Calculated properties

We ran r²SCAN+rVV10//rev-vdW-DF2 on the reaction Mo(PhEt)2(g) + 8 HCHO(g) → Mo(s) + 8 C2H2(g) + 8 CO(g) + 10 H2(g) (PhEt: ethylbenzene) (remark: this method missed its lab check, putting depositions too far uphill) and found that its electronic energy change of the reaction, ΔE is 24.48 eV, its Gibbs free energy of reaction at 200 °C and 1 bar partial pressure of each gas is 10.15 eV, its Gibbs free energy of reaction at 300 °C and 1 bar partial pressure of each gas is 7.70 eV and its Gibbs free energy of reaction at 400 °C and 1 bar partial pressure of each gas is 5.21 eV.
We ran DD-r²SCAN on Cu incorporated on the Si sublattice (CuSi) in 4H-SiC (space group No. 186) (lowest formation energy configuration for each q) (remark: not checked against measurements) and found that its (-1/0) CTL above the VBM is 1.41 eV, its dε(0/-1)/dP, referenced to the VBM is 3 meV/GPa and its pressure coefficient of the depth of the (0/-1) charge transition level below the conduction band edge is 0 meV/GPa.